Computed values

Within r²SCAN, GeInRbTe$_{4}$ (I$\bar{4}$, no. 82) is found to have a magnetization M of 0.00 μB/atom.
Rh2O3(II)-type chromium sesquioxide was studied in r2SCAN+U, where its magnetization M equals 0.00 μB/atom.
Within r2SCAN+rVV10, lithium metavanadate (C2/m, no. 12) is found to have a magnetization M of 0.00 μB/atom.
C$_{3}$H$_{3}$S$_{2}$I (P2$_{1}$/m, no. 11) was studied in r2SCAN+D4, where its magnetization M equals 0.00 μB/atom.
CoGeLi$_{2}$O$_{4}$ (Pmn2$_{1}$, no. 31) was studied in r2SCAN+U, where its magnetization M equals 0.00 μB/atom.
Within r²SCAN, IrNb$_{2}$OsSn$_{2}$ (R3m, no. 160) is found to have a magnetization M of 0.00 μB/atom.
Ba2CuO2Cl (R3m) was studied in r2SCAN+rVV10, where its magnetization M equals 0.00 μB/atom.
Within r²SCAN, Sm(OH)S·H$_{2}$O (Cm, no. 8) (remark: 4f moments left out) is found to have a magnetization M of 0.00 μB/atom.
Within r²SCAN, AgBa$_{2}$O$_{6}$W (I4/m, no. 87) is found to have a magnetization M of 0.00 μB/atom.
Within r²SCAN, potassium antimony hexafluoride (Fm$\bar{3}$m, no. 225) is found to have a magnetization M of 0.00 μB/atom.
Within r²SCAN, Ba$_{2}$MoO$_{6}$Ta (Cmmm, no. 65) is found to have a magnetization M of 0.00 μB/atom.
BaLa$_{2}$O$_{5}$Zn (I4/mcm, no. 140) was studied in PBE, where its magnetization M equals 0.00 μB/atom.